- TaRuCu3Pt in Cm, No. 8, Cm order with 33% unlike pairs: HISS DOS within ~0.4 eV of EF 0.415 states/eV per atom